uncovered (110) face of tungsten, surface W atom (bonded to 10 W, and to C and Al of the adsorbate; 0.1 Å above the adsorbate-free surface's top heavy atom) beside the adsorbed product of the step AlHMe2 → AlMe2* + H*, surface coverage 0.88 nm⁻² by r2SCAN ΔSCF on r2SCAN+rVV10 geometries (remark: its lab check passed, but had no case like this; the product may have lower forms) → E_B(W 4f7/2) (E_F = 0, calibrated to one experimental line) 31.26 eV, W 4f7/2 relative binding energy (substrate line set to zero) -0.13 eV, ΔBE_initial(W 4f7/2) vs. substrate peak 0.06 eV, final-state term of ΔE_B(W 4f7/2) relative to the substrate peak -0.19 eV